1. IrCo(11-20) surface (P-6m2), 5.3 Å film: HSE06 net moment 1.47 μB/atom
2. Ti₂Pt₂GeSi (R3m), neutral vacant Ge site (site 2 of 2), 48-atom cell: SCAN+rVV10 (remark: doubtful) net spin moment of the cell 0.222 μB, largest spin moment on one atom 0.053 μB